compound & symmetry & theory & volume [Å^3/atom] \\
\hline
Ru2GeGa & #123 & r2SCAN+rVV10 & 13.4 \\